Computed values

1. 4H-carborundum [P6_3mc], fluorine–vacancy complex (F_C–V_C), 4H polytype, charge +2, C1 symmetry, atom: the defect's F, with 2 Si as neighbours: DFT (r2SCAN) ∠(Si–F–Si) 125 degrees
2. amorphous In-Ga-Zn oxide (In:Ga:Zn = 1:2:1), Zn atom (bonded to 4 O; 3.30 Å from the defect) at an O vacancy (charge +2; the missing O was bonded to 2 Ga and 1 Zn; nearest metals Ga at 1.9 Å, Zn at 2.3 Å, Ga at 2.6 Å, Zn at 3.2 Å and Zn at 3.2 Å): DFT (r2SCAN) (remark: such values missed their lab check; a learned potential made the glass) ⁶⁷Zn quadrupolar coupling constant C_Q -8.4 MHz, asymmetry parameter of the nuclear quadrupole interaction 0.51
3. α-cristobalite SiO2(101) with a single-silanol density of 4.9 nm⁻², band of the symmetric Si-C stretch of CH3 bonded to Si (mixed with the Si-O stretch of O bonded to C and Si; motion of the slab's own bonds; one mode per cell) at the reacting site after the step O-H* + SiMe3(OMe) → O-SiMe2(OMe)* + CH4, cell area 1.6 nm²: r²SCAN+rVV10 (remark: the product may have lower forms; less sure, as it couples to atoms that were held) portion of the band attributable to the stated motion 46 %
4. intermediate in the aqueous oxidation of the Si-H bond of SiH2(GeH3)-H (a cluster model of SiGe) by H2O2 with F⁻, 3 further explicit waters, etchant at 1 mol/L, its parts already together, multistep oxidation; at this point: adduct: B3LYP-D4/C-PCM Si–H_LG distance (LG: leaving group) 1.490 Å, Si–O distance to the incoming group 1.912 Å, ∠(new bond, bond to LG) 91 degrees
5. amorphous In-Ga-Zn oxide (In:Ga:Zn = 4:1:1), O atom (bonded to 3 In; 2.49 Å from the defect) at interstitial H (charge +1; as a hydroxyl; nearest metals In at 2.6 Å, In at 2.7 Å, In at 2.7 Å, In at 3.0 Å and In at 3.1 Å): DFT (r2SCAN) (remark: not checked against measurements; a learned potential made the glass; without the cell's charged background, about 0.2 eV higher per unit of positive charge; with the core hole its sign may differ) O 1s binding energy shift in the initial-state approximation, relative to the O mean in the pristine film -0.18 eV, O 1s binding energy shift without final-state effects, relative to the same atom in the absence of the defect 0.37 eV
6. amorphous Ga-Zn oxide (Ga:Zn = 1:5), O atom (bonded to 1 Ga and 2 Zn; 2.87 Å from the defect) at an O vacancy (charge +2; the missing O was bonded to 2 Ga and 1 Zn; nearest metals Ga at 2.1 Å, Zn at 2.6 Å, Zn at 3.0 Å, Ga at 3.3 Å and Zn at 3.4 Å): HSE06 on r²SCAN geometries (remark: such values missed their lab check; a learned potential made the glass) ¹⁷O quadrupolar coupling constant C_Q 5.84 MHz
7. gaseous BCl2(hmds), name: (bis(trimethylsilyl)amino)dichloroborane: G0W0@ωB97X-D3(BJ)//ωB97X-D3(BJ) binding energy of occupied level 13 counted down from the HOMO, degenerate levels counted once 14.9 eV, binding energy of occupied level 14 counted down from the HOMO, degenerate levels counted once 15.3 eV, binding energy of occupied level 15 counted down from the HOMO, degenerate levels counted once 15.6 eV, binding energy of occupied level 16 counted down from the HOMO, degenerate levels counted once 16.8 eV, binding energy of occupied level 17 counted down from the HOMO, degenerate levels counted once 17.3 eV
8. Li/Al co-doped zinc-blende ZnO (25% Li and 25% Al, as fractions of cation sites), zero stress, one Zn24Li12Al12O48 special quasirandom structure (SQS): HSE06 on r²SCAN+rVV10 geometries (remark: this method missed its lab check) theoretical bandgap (counting any defect levels) 2.98 eV
9. hydroxylated monoclinic HfO2(001), with 7.6 bridging OH per nm², surface Hf atom (bonded to 5 O, and to F of the adsorbate; 1.2 Å below the adsorbate-free surface's top heavy atom) beside reacted MoF6 (split into F5MoO (with O from the slab, on Hf) and F (on Hf)), coverage 0.95 per nm²: HSE06 ΔSCF on r²SCAN+rVV10 geometries (remark: its lab check passed, but had no case like this; other products may be lower; less sure for a transition metal in a compound) Hf 4f7/2 relative binding energy (substrate line set to zero) 0.69 eV
10. orthorhombic (Pca2_1) Hf0.5Zr0.5O2(001) ferroelectric capacitor with Pd(110) electrodes at zero bias, 8 cation planes thick, ordered alloy, fcc Pd strained to fit the film, abrupt single-domain model, polarization counted from cubic fluorite, polarized from bottom to top, with one O moved from the film's outermost layer into the electrode at the bottom interface, one per 79 Å², neutral cell, planes counted from the interface that the polarization points away from: r²SCAN+rVV10 (remark: not checked against measurements; an electrode reconstructed; the defect may be spread over several sites) local band energy relative to E_F in cation plane 1, with the defect minus without -0.30 eV, local band energy relative to E_F in cation plane 2, with the defect minus without -0.45 eV, local band energy relative to E_F in cation plane 3, with the defect minus without -0.40 eV, local band energy relative to E_F in cation plane 4, with the defect minus without -0.29 eV, local band energy relative to E_F in cation plane 5, with the defect minus without -0.20 eV, local band energy relative to E_F in cation plane 6, with the defect minus without -0.12 eV
11. β-Si3N4(0001) with respective OH and NH surface densities of 6.0 and 6.0 nm⁻², reaction O-H* + InMe3 → O-InMe2* + CH4 (first ligand exchange), 1.50 nm² supercell: r²SCAN+rVV10 (remark: one edge is a state of the slab's back) theoretical thin-slab band gap including surface states before the reaction 4.63 eV, theoretical HOMO–LUMO gap of the thin slab at the TS (including surface states) 4.64 eV, theoretical E_LUMO − E_HOMO of the thin slab after the step (surface states counted, any volatile product removed) 4.01 eV
12. pristine Ni(111), ordered monolayer of the carboxylic acid C3H6O2 (R-COOH → RCOO* + ½ H2, R = ethyl), coverage 3.85 molecules nm⁻², 1 per surface cell: rev-vdW-DF2 (remark: not checked against measurements; uncertain by about 0.2 μB) m_spin(coated FM slab) − m_spin(uncoated FM slab) 0.1 μB per molecule
13. a bilayer of α-In2Se3-type In2Te3 (fourfold side down) on α-In2Se3-type In2Te3 (fourfold side up) in AcBbA AcCbA stacking, sites lettered from the bottom, anions in capitals: optB86b-vdW (remark: not checked against measurements; sensitive to the choice of valence shells) interlayer distance between facing atomic planes 4.138 Å
14. product complex of the gas-phase ligand exchange Nb((CH3)3CN)(N(CH3)2)3 + SiH2I2 → Nb((CH3)3CN)(N(CH3)2)2I + SiH2IN(CH3)2, singlet state: r²SCAN-D4//ωB97X-D3(BJ) (remark: not checked against measurements) 298 K enthalpy referenced to the isolated reactants -144.4 kJ mol⁻¹
15. a Si dangling bond (backed by two C and one N) with P in place of the Si near the interface of nitrided SiO2 on 4H-SiC(11-20), 0.7 Å into the 4H-SiC from interface 2: DFT (r2SCAN) (remark: one site in one model; shallow levels aren't counted) stable charge state in the p-type limit (E_F at the top of the 4H-SiC valence band) 1 e, stable charge state at the CBM of 4H-SiC 0.00 e
16. amorphous In-Ga-Zn oxide (In:Ga:Zn = 5:1:6), O atom (bonded to 1 In and 3 Zn at 1.89 to 2.16 Å), defect-free, quenched sample 7: r²SCAN with semicore states (remark: such values missed their lab check; a learned potential made the glass) ¹⁷O quadrupolar coupling constant C_Q -2.74 MHz
17. the reaction Rh(C2H4)2(Cp)* → Rh(C2H4)2* + (Cp)* on Rh(111) precovered with 1.9 (Cp) per nm², 1.57 nm² cell: RPBE//rev-vdW-DF2 (remark: the clean surface's value is doubtful; only an estimate, as no saddle converged) transition-state energy relative to that on the clean surface, both referenced to the gas phase 1.04 eV
18. Sn–O bond cleavage in Sn(CH3)(OH)2-OSn(OH)2CH3 (tin-oxo photoresist cluster model) by HCl in aqueous solution, 3 extra explicit H2O, [preassociated etchant] = 1 M, via initial coordination of the entering group to the metal: ωB97M-V/SMD//B3LYP-D4 (remark: this method missed its lab check; the vibrations don't confirm a saddle; the metal has fewer neighbors than in many solids, so may react far more easily than its film; the metal may hold too few waters; ωB97M-V's barriers on metals are below measured ones; forms with a further bridge, which can be much lower, were left out) gas-phase electronic contribution to the activation free energy at 25 °C 0.9 kJ mol⁻¹, ΔΔG‡_solv (continuum model, 25 °C) 23.9 kJ mol⁻¹, thermal enthalpy term in the activation free energy at 25 °C 0.3 kJ mol⁻¹, entropic component of the activation free energy (−TΔS, 25 °C) -0.3 kJ mol⁻¹
19. a Ga dangling bond (backed by two As and one O) near the interface of Al2O3 on cation-terminated In0.5Ga0.5As(001), 0.5 Å into the In0.5Ga0.5As from interface 1, the upper cation-terminated (001) face of In0.5Ga0.5As against Al2O3, total charge 0, reaction: among the atoms of Ga-H + HCl, a step that breaks Cl-H and forms In-Cl, Al-O and H-H: RPBE (remark: one path at one site in one model; a more direct path may be much lower; the H2 is bound to the site; no saddle lies above both ends; not checked against measurements) energy of the activated complex (ref. charge-neutral passivated site alone and free HCl) 0.79 eV
20. interstitial O at the Σ5 (210)[001] symmetric tilt grain boundary in fcc Cu, one O atom per 0.14 nm² of boundary, pulled along its normal at 0 K with the lateral lattice held, 30-site bicrystal 3.6 Å across at its narrowest with boundaries 12 Å apart, strain counted from the clean bicrystal's length, tension positive: DFT-PBEsol (remark: not fully relaxed; a rearranged structure's, as it has already given way in part) tensile stress at 30% strain 9.6 GPa
21. amorphous InGaZnO4 (cooled at 270 K/ps), O atom (neighbours Ga at 1.83 Å (which has 5 O), Ga at 1.89 Å (5 O), In at 2.13 Å (5 O)), defect-free, quenched sample 5, rearranged to a lower form, 1 eV broadening, energy scale calibrated to ZnO's measured peak: LAK with a full core hole on r²SCAN geometries (remark: such values missed their lab check; a learned potential made the glass) rising-edge energy at 0.25 Mb in the O K-edge absorption spectrum 532.30 eV, centroid energy of the O K-edge absorption spectrum between 528 and 548 eV 539.22 eV, oxygen K-edge absorption peak energy (1st of 2 peaks) 534.5 eV, energy of the 2nd of 2 maxima in the oxygen K-edge X-ray absorption spectrum 539.3 eV
22. bare GaAs(111)B-(2×2), neutral Se atom on As's site, 1.66 nm² surface cell: r²SCAN+rVV10 (remark: includes a rearrangement of the surface) mean length of the Se atom's bonds to the host (in the top atomic layer (a site that bears an adatom)) 2.51 Å
23. perovskite superlattice with BaTiO3 and BaZrO3 layered parallel to the (111) plane, alternating layers 2 and 2 cation planes thick, mechanically free: DFT-PBEsol (remark: not checked against measurements) relative energy ΔE referenced to 0.5 perovskite BaTiO3 and 0.5 perovskite BaZrO3 34.3 meV per formula unit
24. antipolar orthorhombic (Pbca) Hf0.5Zr0.5O2 with Mg on 6.25% of the cation sites and compensating vacancies on 3.12% of the O sites, clamped to the polar phase's (111) plane at +2% biaxial strain, in its own lowest orientation, one quasi-random Hf15Zr15Mg2O62 cell: HSE06 on r²SCAN+rVV10 geometries (remark: not checked against measurements) total energy difference with respect to the Pca2_1 ferroelectric film -1.8 meV per formula unit